Relaxed structures from a DFT study of C on N's site at the threading edge (a-type) dislocation in AlN (P63mc)

They can include metastable forms and reference structures, such as a clean host or a free molecule. Learned potentials proposed many of the starting structures, and made any amorphous part.

The defect in the dipole's cell (Al340CN339, charge +2, net moment 1 μB), relaxed in r2SCAN:
680
Lattice="26.4386 0 -0.0002 1.6211 26.9622 -0.0001 0 0 9.9566" pbc="T T T"
Al 18.098 19.367 0.009
Al 15.104 19.54 0
Al 16.915 22.145 0.005
Al 18.737 24.693 0.007
Al 15.449 24.854 0
Al 20.019 22.042 0.062
N 8.996 9.056 1.817
N 22.251 16.313 1.847
N 25.096 16.413 1.842
N 20.963 19.187 1.831
N 23.682 19.208 1.775
N 22.161 0.146 1.919
N 18.878 0.215 1.91
N 25.462 0.24 1.904
N 2.344 0.401 1.903
N 15.579 0.376 1.91
N 5.671 0.577 1.903
N 12.262 0.567 1.907
N 8.969 0.656 1.905
N 20.552 2.824 1.903
N 23.787 2.824 1.901
N 0.618 2.919 1.899
N 17.302 2.917 1.903
N 3.933 3.082 1.899
N 14.006 3.086 1.903
N 7.297 3.291 1.902
N 10.651 3.297 1.905
N 18.999 5.528 1.894
N 22.179 5.481 1.892
N 25.365 5.514 1.892
N 2.15 5.63 1.895
N 15.792 5.653 1.899
N 5.443 5.841 1.903
N 12.508 5.868 1.906
N 8.985 6.24 1.931
N 20.663 8.198 1.88
N 23.725 8.183 1.879
N 17.623 8.304 1.882
N 26.779 8.266 1.878
N 3.344 8.444 1.875
N 14.638 8.487 1.878
N 6.225 8.728 1.852
N 11.772 8.764 1.853
N 22.205 10.893 1.868
N 25.188 10.935 1.867
N 19.231 10.983 1.872
N 1.699 11.105 1.869
N 16.293 11.168 1.875
N 4.605 11.351 1.865
N 13.39 11.396 1.869
N 7.498 11.61 1.852
N 10.493 11.625 1.853
N 23.688 13.605 1.855
N 20.751 13.653 1.861
N 26.607 13.766 1.86
N 17.838 13.853 1.872
N 3.078 14.001 1.868
N 14.923 14.064 1.875
N 6.001 14.225 1.865
N 8.996 14.308 1.864
N 11.993 14.251 1.868
N 19.372 16.525 1.863
N 1.555 16.651 1.866
N 16.46 16.741 1.88
N 4.488 16.866 1.872
N 13.508 16.907 1.878
N 7.485 16.978 1.872
N 10.506 16.99 1.874
N 26.419 19.269 1.856
N 18.087 19.403 1.891
N 2.889 19.496 1.875
N 5.916 19.623 1.879
N 15.104 19.556 1.889
N 8.987 19.675 1.882
N 12.06 19.651 1.885
C 23.701 20.715 1.942
N 20.191 21.934 1.912
N 27.328 22.011 1.9
N 16.94 22.131 1.91
N 4.158 22.195 1.895
N 7.369 22.301 1.893
N 10.556 22.325 1.895
N 13.739 22.266 1.9
N 22.113 24.462 1.927
N 25.462 24.505 1.914
N 18.771 24.635 1.92
N 2.376 24.69 1.908
N 15.462 24.826 1.91
N 5.688 24.862 1.901
N 12.2 24.946 1.903
N 8.955 24.958 1.9
Al 22.268 18.058 2.429
Al 25.106 18.154 2.439
Al 18.903 2.037 2.485
Al 22.168 1.984 2.486
Al 25.445 2.056 2.481
Al 2.311 2.201 2.479
Al 15.617 2.184 2.484
Al 5.647 2.384 2.479
Al 12.293 2.378 2.481
Al 8.974 2.474 2.479
Al 20.577 4.635 2.48
Al 23.778 4.633 2.479
Al 0.565 4.72 2.478
Al 17.365 4.722 2.48
Al 3.836 4.875 2.48
Al 14.108 4.884 2.482
Al 7.193 5.083 2.501
Al 10.75 5.096 2.499
Al 19.106 7.33 2.479
Al 22.189 7.281 2.477
Al 25.28 7.313 2.477
Al 1.912 7.424 2.479
Al 16.056 7.451 2.481
Al 4.915 7.609 2.481
Al 13.073 7.637 2.482
Al 7.749 7.915 2.486
Al 10.26 7.941 2.491
Al 20.692 9.989 2.474
Al 23.709 9.972 2.472
Al 17.702 10.102 2.476
Al 26.716 10.058 2.472
Al 3.236 10.24 2.471
Al 14.76 10.288 2.475
Al 6.139 10.504 2.468
Al 11.863 10.538 2.47
Al 8.999 10.755 2.467
Al 22.206 12.667 2.467
Al 25.192 12.71 2.466
Al 19.236 12.768 2.471
Al 1.696 12.893 2.466
Al 16.312 12.965 2.473
Al 4.609 13.135 2.468
Al 13.399 13.183 2.473
Al 7.52 13.36 2.472
Al 10.481 13.374 2.473
Al 20.742 15.42 2.464
Al 23.702 15.356 2.463
Al 26.624 15.538 2.458
Al 17.845 15.642 2.473
Al 3.09 15.785 2.469
Al 14.929 15.854 2.477
Al 6.019 15.996 2.473
Al 11.985 16.023 2.476
Al 9 16.076 2.474
Al 19.448 18.301 2.471
Al 1.509 18.426 2.473
Al 16.536 18.529 2.485
Al 4.446 18.647 2.473
Al 13.55 18.689 2.48
Al 7.468 18.756 2.475
Al 10.516 18.768 2.476
Al 21.649 20.828 2.508
Al 25.859 20.938 2.467
Al 18.45 21.151 2.511
Al 2.614 21.258 2.468
Al 15.282 21.333 2.486
Al 5.804 21.401 2.473
Al 12.126 21.434 2.479
Al 8.971 21.457 2.476
Al 20.362 23.727 2.521
Al 27.22 23.795 2.487
Al 17.05 23.92 2.494
Al 4.087 23.98 2.479
Al 7.346 24.09 2.478
Al 10.572 24.116 2.48
Al 13.795 24.057 2.484
Al 22.105 26.341 2.491
Al 18.805 26.447 2.495
Al 25.473 26.372 2.484
Al 2.349 26.492 2.483
Al 15.497 26.629 2.486
Al 5.668 26.66 2.479
Al 12.216 26.749 2.481
Al 8.956 26.759 2.479
Al 23.797 23.978 2.569
N 7.716 7.828 4.34
N 10.29 7.84 4.341
N 6.143 10.477 4.349
N 9.001 10.724 4.324
N 25.203 12.697 4.35
N 7.528 13.341 4.347
N 10.475 13.355 4.349
N 23.709 15.332 4.334
N 20.719 15.382 4.337
N 26.638 15.519 4.342
N 22.24 17.964 4.282
N 25.067 18.123 4.31
N 18.912 2.035 4.395
N 22.169 1.985 4.394
N 25.439 2.065 4.39
N 2.307 2.226 4.389
N 15.622 2.198 4.395
N 5.649 2.409 4.393
N 12.294 2.398 4.397
N 8.975 2.495 4.395
N 20.58 4.638 4.383
N 23.777 4.64 4.382
N 0.558 4.732 4.382
N 17.374 4.727 4.385
N 3.829 4.894 4.385
N 14.117 4.897 4.389
N 7.209 5.116 4.393
N 10.742 5.122 4.395
N 19.113 7.323 4.371
N 22.19 7.279 4.37
N 25.275 7.311 4.368
N 1.897 7.416 4.366
N 16.074 7.436 4.369
N 4.883 7.585 4.359
N 13.107 7.606 4.362
N 20.689 9.979 4.361
N 23.711 9.965 4.36
N 26.72 10.046 4.359
N 17.697 10.083 4.364
N 3.241 10.222 4.359
N 14.757 10.265 4.364
N 11.861 10.507 4.351
N 19.221 12.745 4.356
N 22.204 12.654 4.35
N 1.711 12.875 4.355
N 16.299 12.944 4.363
N 4.621 13.118 4.356
N 13.388 13.161 4.36
N 17.835 15.624 4.362
N 3.093 15.778 4.358
N 14.923 15.838 4.367
N 6.023 15.985 4.358
N 11.979 16.011 4.362
N 8.999 16.067 4.358
N 19.46 18.283 4.354
N 1.459 18.437 4.362
N 16.552 18.52 4.378
N 4.426 18.644 4.368
N 13.558 18.684 4.375
N 7.461 18.755 4.369
N 10.517 18.767 4.371
N 21.775 20.83 4.438
N 25.736 21.044 4.401
N 18.53 21.167 4.422
N 2.573 21.275 4.386
N 15.313 21.342 4.398
N 5.788 21.413 4.383
N 12.136 21.443 4.386
N 8.969 21.468 4.382
N 23.82 23.625 4.384
N 20.402 23.72 4.427
N 27.198 23.829 4.399
N 17.072 23.933 4.407
N 4.075 24.003 4.391
N 7.343 24.109 4.388
N 10.575 24.132 4.389
N 13.805 24.073 4.395
N 22.139 26.291 4.406
N 25.447 26.344 4.397
N 2.339 26.519 4.395
N 18.822 26.453 4.408
N 15.503 26.647 4.4
N 5.665 26.685 4.392
N 8.957 26.781 4.392
N 12.219 26.769 4.394
Al 5.435 5.853 4.939
Al 12.52 5.877 4.939
Al 8.991 6.301 4.861
Al 8.998 8.996 4.938
Al 22.221 16.22 4.936
Al 18.875 0.244 4.983
Al 22.165 0.196 4.981
Al 25.476 0.283 4.977
Al 2.357 0.441 4.97
Al 15.569 0.406 4.976
Al 5.679 0.607 4.966
Al 12.256 0.593 4.97
Al 8.969 0.68 4.966
Al 17.298 2.943 4.969
Al 20.55 2.854 4.971
Al 23.792 2.857 4.969
Al 0.625 2.952 4.966
Al 3.938 3.115 4.962
Al 14.002 3.113 4.965
Al 7.3 3.323 4.956
Al 10.649 3.325 4.957
Al 19.001 5.542 4.963
Al 22.179 5.497 4.963
Al 25.365 5.531 4.961
Al 2.144 5.646 4.955
Al 15.8 5.664 4.958
Al 20.662 8.195 4.962
Al 23.726 8.182 4.961
Al 17.624 8.294 4.963
Al 26.78 8.26 4.96
Al 3.341 8.43 4.96
Al 14.644 8.469 4.963
Al 6.23 8.694 4.951
Al 11.767 8.725 4.953
Al 22.203 10.876 4.96
Al 25.197 10.916 4.959
Al 19.219 10.96 4.961
Al 1.714 11.082 4.958
Al 16.28 11.144 4.962
Al 4.621 11.326 4.957
Al 13.377 11.369 4.96
Al 7.513 11.579 4.956
Al 10.483 11.594 4.957
Al 20.731 13.612 4.957
Al 23.694 13.567 4.957
Al 26.63 13.73 4.956
Al 17.818 13.822 4.962
Al 3.099 13.977 4.958
Al 14.905 14.037 4.963
Al 6.02 14.201 4.959
Al 11.979 14.228 4.962
Al 8.999 14.29 4.959
Al 25.123 16.339 4.953
Al 19.355 16.487 4.964
Al 1.567 16.631 4.96
Al 16.445 16.714 4.97
Al 4.502 16.846 4.964
Al 13.498 16.887 4.969
Al 7.491 16.964 4.964
Al 10.503 16.977 4.966
Al 20.98 19.122 4.986
Al 26.35 19.268 4.972
Al 18.104 19.372 4.984
Al 2.872 19.482 4.972
Al 15.109 19.542 4.979
Al 5.912 19.617 4.969
Al 12.061 19.645 4.972
Al 8.986 19.672 4.969
Al 24.023 21.854 4.997
Al 27.358 22.047 4.983
Al 16.952 22.138 4.994
Al 4.165 22.211 4.972
Al 7.373 22.313 4.97
Al 10.558 22.335 4.971
Al 13.741 22.275 4.977
Al 22.082 24.488 5.011
Al 25.525 24.563 5.002
Al 2.404 24.733 4.978
Al 18.758 24.656 4.996
Al 15.455 24.848 4.98
Al 5.699 24.89 4.971
Al 8.959 24.978 4.969
Al 12.198 24.965 4.972
Al 23.594 18.82 5.052
Al 20.257 21.916 5.056
N 6.224 8.728 6.83
N 11.772 8.763 6.832
N 8.996 9.056 6.795
N 22.205 10.886 6.846
N 25.19 10.93 6.845
N 19.227 10.975 6.849
N 1.699 11.105 6.848
N 4.604 11.352 6.844
N 13.39 11.396 6.847
N 7.497 11.611 6.83
N 10.492 11.625 6.831
N 20.741 13.628 6.836
N 23.69 13.587 6.831
N 26.608 13.765 6.841
N 3.075 14.006 6.846
N 6 14.226 6.843
N 8.995 14.309 6.843
N 11.992 14.251 6.846
N 22.228 16.231 6.796
N 25.096 16.404 6.825
N 1.544 16.663 6.845
N 4.484 16.868 6.85
N 23.555 19.056 6.836
N 26.353 19.305 6.839
N 18.896 0.205 6.895
N 22.164 0.158 6.893
N 25.453 0.237 6.889
N 2.343 0.402 6.882
N 15.585 0.371 6.889
N 5.672 0.577 6.881
N 12.264 0.564 6.886
N 8.97 0.656 6.883
N 20.553 2.826 6.881
N 23.787 2.827 6.88
N 0.616 2.918 6.878
N 17.306 2.913 6.882
N 3.933 3.082 6.878
N 14.007 3.083 6.882
N 7.297 3.291 6.881
N 10.652 3.296 6.883
N 18.999 5.527 6.873
N 22.179 5.481 6.87
N 25.365 5.514 6.87
N 2.149 5.63 6.873
N 15.792 5.651 6.877
N 5.443 5.841 6.881
N 12.509 5.867 6.884
N 8.985 6.24 6.909
N 20.662 8.196 6.858
N 23.726 8.182 6.857
N 17.622 8.301 6.86
N 26.78 8.264 6.856
N 3.344 8.444 6.853
N 14.638 8.486 6.857
N 16.292 11.166 6.854
N 17.835 13.849 6.852
N 14.922 14.064 6.853
N 19.369 16.515 6.852
N 16.457 16.741 6.859
N 13.507 16.907 6.856
N 7.483 16.978 6.851
N 10.505 16.99 6.853
N 20.972 19.14 6.852
N 18.09 19.398 6.866
N 2.87 19.499 6.855
N 5.909 19.622 6.859
N 15.105 19.555 6.868
N 8.984 19.674 6.861
N 12.06 19.651 6.864
N 23.95 21.806 6.873
N 20.294 21.884 6.945
N 27.336 22.024 6.88
N 16.967 22.121 6.897
N 4.156 22.195 6.874
N 7.369 22.3 6.872
N 10.558 22.325 6.873
N 13.746 22.264 6.88
N 22.14 24.446 6.919
N 25.468 24.508 6.907
N 18.787 24.62 6.907
N 2.38 24.695 6.886
N 15.469 24.821 6.89
N 5.688 24.862 6.879
N 12.202 24.944 6.882
N 8.955 24.957 6.879
Al 22.225 20.618 7.319
Al 23.71 9.97 7.45
Al 3.236 10.24 7.45
Al 6.139 10.505 7.446
Al 11.863 10.538 7.449
Al 8.999 10.755 7.445
Al 22.204 12.658 7.445
Al 25.195 12.704 7.445
Al 19.228 12.755 7.45
Al 1.696 12.894 7.446
Al 4.607 13.138 7.446
Al 7.519 13.36 7.45
Al 23.7 15.336 7.437
Al 20.726 15.384 7.444
Al 26.619 15.541 7.443
Al 3.082 15.793 7.447
Al 22.217 17.933 7.439
Al 25.043 18.163 7.439
Al 19.449 18.304 7.449
Al 1.466 18.448 7.445
Al 25.78 21.029 7.41
Al 18.54 21.151 7.437
Al 18.911 2.027 7.462
Al 22.168 1.98 7.462
Al 25.44 2.05 7.46
Al 2.31 2.201 7.458
Al 15.62 2.18 7.461
Al 5.647 2.383 7.457
Al 12.295 2.377 7.459
Al 8.974 2.474 7.457
Al 20.577 4.634 7.458
Al 23.778 4.633 7.457
Al 0.564 4.718 7.456
Al 17.367 4.719 7.458
Al 3.836 4.875 7.458
Al 14.108 4.882 7.46
Al 7.194 5.083 7.479
Al 10.751 5.095 7.477
Al 19.106 7.328 7.457
Al 22.189 7.28 7.455
Al 25.281 7.312 7.455
Al 1.912 7.423 7.457
Al 16.056 7.449 7.46
Al 4.915 7.609 7.459
Al 13.073 7.636 7.461
Al 7.749 7.916 7.464
Al 10.26 7.94 7.469
Al 20.69 9.986 7.452
Al 17.699 10.098 7.454
Al 26.717 10.056 7.451
Al 14.759 10.287 7.453
Al 16.309 12.963 7.451
Al 13.398 13.182 7.451
Al 10.481 13.374 7.451
Al 17.839 15.64 7.452
Al 14.928 15.855 7.454
Al 6.016 15.997 7.451
Al 11.984 16.024 7.454
Al 8.998 16.076 7.452
Al 16.541 18.532 7.46
Al 4.432 18.648 7.452
Al 13.551 18.69 7.458
Al 7.464 18.756 7.453
Al 10.516 18.769 7.455
Al 2.603 21.264 7.451
Al 15.299 21.332 7.456
Al 5.801 21.401 7.452
Al 12.13 21.434 7.456
Al 8.971 21.457 7.454
Al 23.818 23.61 7.46
Al 20.405 23.674 7.467
Al 27.213 23.808 7.465
Al 17.066 23.912 7.465
Al 4.085 23.981 7.458
Al 7.346 24.089 7.456
Al 10.573 24.116 7.458
Al 13.8 24.055 7.461
Al 22.139 26.292 7.47
Al 25.447 26.337 7.469
Al 18.819 26.435 7.463
Al 2.344 26.494 7.462
Al 15.502 26.625 7.462
Al 5.667 26.66 7.457
Al 12.218 26.748 7.459
Al 8.956 26.759 7.457
N 19.113 7.322 9.349
N 22.19 7.278 9.348
N 25.275 7.31 9.347
N 1.897 7.415 9.344
N 16.073 7.436 9.348
N 4.883 7.585 9.338
N 13.107 7.607 9.341
N 7.716 7.828 9.318
N 10.29 7.841 9.32
N 20.689 9.976 9.34
N 23.711 9.963 9.338
N 26.721 10.044 9.338
N 17.696 10.082 9.342
N 3.241 10.222 9.337
N 14.757 10.265 9.342
N 6.143 10.477 9.328
N 11.861 10.507 9.329
N 9.001 10.724 9.303
N 22.203 12.649 9.33
N 19.218 12.739 9.336
N 25.205 12.691 9.329
N 1.709 12.878 9.334
N 16.299 12.944 9.342
N 4.62 13.119 9.334
N 13.387 13.161 9.339
N 7.528 13.341 9.325
N 10.475 13.355 9.327
N 23.709 15.316 9.313
N 20.718 15.364 9.325
N 26.625 15.528 9.327
N 17.836 15.626 9.341
N 3.089 15.778 9.336
N 14.922 15.838 9.346
N 6.022 15.985 9.336
N 11.978 16.011 9.34
N 8.998 16.067 9.337
N 22.227 17.876 9.297
N 25.037 18.138 9.302
N 19.459 18.297 9.336
N 1.453 18.436 9.333
N 4.423 18.643 9.345
N 7.46 18.755 9.347
N 10.515 18.767 9.349
N 22.419 20.585 9.282
N 18.914 2.036 9.373
N 22.168 1.981 9.375
N 25.437 2.061 9.369
N 2.306 2.224 9.368
N 15.621 2.203 9.372
N 5.648 2.409 9.372
N 12.293 2.4 9.375
N 8.974 2.495 9.373
N 20.58 4.638 9.362
N 23.777 4.639 9.361
N 0.558 4.73 9.36
N 17.374 4.728 9.363
N 3.829 4.894 9.364
N 14.116 4.898 9.367
N 7.209 5.116 9.371
N 10.741 5.123 9.373
N 16.551 18.521 9.357
N 13.556 18.683 9.353
N 25.738 21.031 9.351
N 18.504 21.161 9.382
N 2.57 21.274 9.369
N 15.302 21.34 9.371
N 5.787 21.413 9.361
N 12.133 21.442 9.363
N 8.967 21.467 9.36
N 23.81 23.564 9.434
N 20.399 23.735 9.4
N 27.19 23.822 9.383
N 17.07 23.936 9.386
N 4.072 24.002 9.371
N 7.342 24.108 9.366
N 10.574 24.132 9.367
N 13.804 24.073 9.373
N 22.142 26.284 9.392
N 25.439 26.33 9.386
N 2.337 26.514 9.374
N 18.819 26.468 9.379
N 15.502 26.65 9.377
N 5.664 26.684 9.371
N 8.956 26.781 9.37
N 12.218 26.769 9.372
Al 8.991 6.301 9.838
Al 23.526 19.009 9.814
Al 23.928 21.703 9.769
Al 18.879 0.245 9.949
Al 25.47 0.273 9.944
Al 2.355 0.438 9.947
Al 5.678 0.607 9.944
Al 12.254 0.595 9.947
Al 8.969 0.68 9.944
Al 0.624 2.95 9.942
Al 17.299 2.944 9.945
Al 20.551 2.853 9.947
Al 23.792 2.855 9.946
Al 3.937 3.114 9.94
Al 14 3.115 9.942
Al 7.299 3.323 9.934
Al 10.648 3.325 9.935
Al 19.001 5.541 9.941
Al 22.18 5.496 9.941
Al 25.365 5.53 9.939
Al 2.144 5.645 9.934
Al 15.799 5.664 9.936
Al 5.435 5.853 9.917
Al 12.52 5.877 9.917
Al 20.662 8.193 9.94
Al 23.726 8.18 9.939
Al 17.623 8.294 9.942
Al 26.78 8.259 9.939
Al 3.34 8.43 9.938
Al 14.644 8.469 9.941
Al 6.23 8.694 9.93
Al 11.767 8.725 9.932
Al 8.998 8.996 9.916
Al 22.203 10.872 9.938
Al 25.198 10.914 9.938
Al 19.218 10.957 9.941
Al 1.713 11.084 9.936
Al 16.28 11.144 9.94
Al 4.621 11.327 9.935
Al 13.377 11.37 9.939
Al 7.512 11.579 9.934
Al 10.482 11.594 9.935
Al 20.729 13.602 9.939
Al 23.696 13.56 9.934
Al 26.625 13.737 9.932
Al 17.818 13.823 9.939
Al 3.098 13.978 9.935
Al 14.904 14.037 9.942
Al 6.02 14.201 9.937
Al 11.978 14.228 9.941
Al 8.998 14.29 9.937
Al 22.226 16.186 9.943
Al 25.101 16.365 9.92
Al 19.361 16.486 9.934
Al 1.562 16.632 9.934
Al 16.445 16.713 9.948
Al 4.499 16.846 9.941
Al 13.497 16.887 9.947
Al 7.489 16.964 9.942
Al 10.503 16.977 9.944
Al 21.015 19.087 9.916
Al 26.34 19.263 9.932
Al 2.866 19.48 9.945
Al 5.91 19.616 9.946
Al 12.059 19.645 9.95
Al 8.985 19.672 9.947
Al 27.336 22.032 9.943
Al 4.161 22.21 9.949
Al 7.371 22.313 9.947
Al 10.556 22.335 9.949
Al 25.485 24.525 9.941
Al 5.697 24.889 9.949
Al 8.958 24.978 9.947
Al 12.196 24.966 9.95
Al 22.164 0.188 9.951
Al 15.565 0.415 9.952
Al 13.734 22.276 9.954
Al 22.115 24.471 9.952
Al 2.395 24.727 9.953
